First-principles data

Formula & System & Method & Remark & Infrared intensity (per cell, field normal to the surface) [km/mol] \\
\hline
bare Si(100), with buckled dimers (p(2×2)) & band of the symmetric N-C stretch of CH3 bonded to N (mixed with the rock of CH3 bonded to N; Si-N stretch of N bonded to two C and Si; one mode per cell) at the reacting site after the step SiMe3(NMe2) → SiMe3* + NMe2*, 1.2 nm² cell & r2SCAN+rVV10 & not checked against measurements; this method's intensities are noisy on Si and Ge, and weak ones by twofold or more; the product may have lower forms & 22 \\